DFT (LDA) predicts that Hf2N2O (space group #3) (remark: doubtful: it includes the strain energy of another functional's geometry) has a relative energy vs. P2/c ordering of 2.290 meV per atom.